With r²SCAN on HSE06 geometries, we obtain for the Si-vacancy pair (SiN–VN) in beta-Si3N4 (P63/m, No. 176) (charge -3, spin 1/2, on the N site with 3 Si at a mean 1.74 Å and the N site with 3 Si at a mean 1.74 Å, about C1 symmetry, nucleus: Si with 3 N at 1.74 to 1.79 Å and 1 Si at 2.20 Å, 4.74 Å from the atom with the most spin) a Voronoi spin population of the atom of 0.049 electrons.

With hybrid DFT (HSE06), we obtain for Pt on Si's site next to interstitial O in diamond cubic Si (Fd-3m) (charge -1, spin 1/2, about Cs symmetry, nucleus: Si with 4 Si at 2.35 to 2.37 Å, 3.81 Å from the atom with the most spin, mean of 2 alike) (remark: sensitive to the k-mesh) a Voronoi spin population of the atom of 0.042 electrons, a Ns↑ − Ns↓ in the atom's PAW sphere of 0.004 electrons, a p-orbital spin population in the atom's PAW sphere of 0.008 electrons and a d contribution to the site's PAW-sphere spin magnetisation of 0.004 electrons.

Calculations on a vacancy of Hf in monoclinic HfO2 (P21/c) (charge -3, spin 1/2, about C1 symmetry, nucleus: Hf with 7 O at 1.95 to 2.28 Å, 4.65 Å from the atom with the most spin) with PBEsol on HSE06 geometries (remark: this charge is never the stable one) yield a Voronoi spin population of the atom of 0.001 electrons.

With PBEsol on HSE06 geometries, we obtain for interstitial H next to interstitial H in α-quartz SiO2 (P3221) (charge -1, spin 1/2, about C2 symmetry, nucleus: Si with 4 O at 1.58 to 1.63 Å, 2.71 Å from the atom with the most spin, mean of 2 alike) (remark: this charge is never the stable one) a Voronoi spin population of the atom of 0.004 electrons.

With r²SCAN on HSE06 geometries, we obtain for the Al-vacancy pair (AlSi–VC) in 4H-SiC (4H polytype, charge -2, spin 1/2, on the hexagonal site of Si and the quasi-cubic site of C, about Cs symmetry, nucleus: C with 4 Si at 1.87 to 1.94 Å, 1.94 Å from the atom with the most spin, mean of 2 alike) a Voronoi spin population of the atom of 0.075 electrons.

With hybrid DFT (HSE06), we obtain for Zn substituting for Al (ZnAl) in α-Al2O3 (charge +1, spin 1, about C3 symmetry, nucleus: Al with 6 O at 1.84 to 1.98 Å, 1.9 Å from the atom with the most spin, mean of 3 alike) a Voronoi spin population of the atom of -0.002 electrons, a Ns↑ − Ns↓ in the atom's PAW sphere of -0.001 electrons and a p-orbital spin population in the atom's PAW sphere of -0.001 electrons.